the hafnium iron arsenide Hf2FeAs2 (P63/mmc) was studied in DFT-HSE06, where its computed band gap equals 0.00 eV.
Within DFT-HSE06, CdZr2TeO8 (Cmmm) is found to have a computed band gap of 3.80 eV.
HfZrCu3 intermetallic (Cmcm) was studied in DFT-r2SCAN, where its computed band gap equals 0.00 eV.
the gold zinc silicide Au8Zn2Si (Immm) was studied in DFT-HSE06, where its computed band gap equals 0.00 eV.
Within DFT-HSE06, the rubidium lithium iron arsenide Rb2LiFeAs2 (Ibam) is found to have a computed band gap of 1.54 eV.
Within DFT-r2SCAN, La3Pt8Zn intermetallic (R3m) is found to have a computed band gap of 0.00 eV.
Within DFT-HSE06, the lithium magnesium tin bromide Li2MgSnBr6 (R3) is found to have a computed band gap of 3.95 eV.
AlCo2Hf2InIr2 (P-4m2) was studied in DFT-r2SCAN, where its computed band gap equals 0.00 eV.
AtO2RaSb (Cmcm) was studied in DFT-HSE06, where its computed band gap equals 3.29 eV.
NiIr2Cu (I-4m2) was studied in DFT-r2SCAN, where its computed band gap equals 0.00 eV.
Within r2SCAN+rVV10, C2H6GaI3Se (P21/c) is found to have a computed band gap of 3.03 eV.
Within DFT-r2SCAN, Sc6Rh7Ga16 (Fm-3m) is found to have a computed band gap of 0.00 eV.
Within DFT-HSE06, UOF4 (R3m) is found to have a computed band gap of 4.78 eV.
Within DFT-HSE06, the silver copper gold oxide Ag2CuAuO4 (Immm) is found to have a computed band gap of 1.18 eV.
Within DFT-HSE06, the copper mercury protactinium telluride CuHgPaTe3 (P21/m) is found to have a computed band gap of 0.87 eV.
poitevinite (CuSO4·H2O) was studied in DFT-HSE06, where its computed band gap equals 4.21 eV.